Computed values

1. vacuum-separated ZrO2 (101) slab containing 2 cation planes and constructed from the tetragonal structure (space group P42/nmc), Miller indices referred to a 3.6 × 3.6 × 5.2 Å cell, clean surface: HSE06 on r²SCAN+rVV10 geometries (remark: this method missed its lab check; the k-mesh can miss a band edge) ionisation energy (from the bulk band edge, mean of both faces) 8.31 eV